First-principles data

Task: estimate the PBEsol result for P at a substitutional site in Au (gold) (remark: it may have changed its form; this method missed its lab check).
Answer: change in defect formation energy at -2% biaxial strain in the (111) plane, most favorable orientation -64 meV